strontium silver germanide SrAgGe (space group P-6m2, no. 187) by DFT (r2SCAN) => field gradient Vzz (Sr) -0.12 ×10²¹ V/m², field gradient's asymmetry (Sr) 0.00, quadrupole coupling size (Sr) 0.897 MHz, highest NQR line (Sr) 0.150 MHz, field gradient Vzz (Ag) 19.5 ×10²¹ V/m², field gradient's asymmetry (Ag) 0.00